First-principles data

Q: What does Tersoff (force field) give for ZnO (space group P6$_3$mc) (remark: without LO-TO splitting)?
A: The highest zone-center phonon frequency is 662 cm-1.

Task: estimate the HISS result for Hf4PtRh (space group P4/mmm).
Answer: density of states within about 0.2 eV of the Fermi level 0.581 states/eV per atom

Task: estimate the vdW-DF3-opt2 result for BaAuZn2Si (space group I4mm).
Answer: formation energy -0.44 eV/atom

Task: estimate the HSEsol result for Pd9AlIn2 (space group Immm).
Answer: density of states within about 0.4 eV of the Fermi level 0.276 states/eV per atom

Task: estimate the PBEsol result for MgPdCuSi (space group F-43m).
Answer: bulk modulus 132 GPa

Task: estimate the PBEsol result for Cr$_4$VTi (space group F$\bar{4}$3m) (at the lattice parameters of TiTaCr$_4$).
Answer: density of states within about 0.2 eV of the Fermi level 0.756 states/eV per atom

Task: estimate the r2SCAN+D3(BJ) result for Sn$_2$S$_3$Se (space group P$\bar{1}$).
Answer: lattice constant a 6.489 Å, lattice constant b 7.398 Å, lattice constant c 7.399 Å, density 4.723 g/cm³, mean distance to the nearest neighbour 2.591 Å and shortest distance from Se to its first shell of neighbours 2.682 Å

Task: estimate the BEEF-vdW result for InAlPAs (space group Pmm2) (-3.6% biaxial strain in the (010) plane).
Answer: calculated band gap 0.82 eV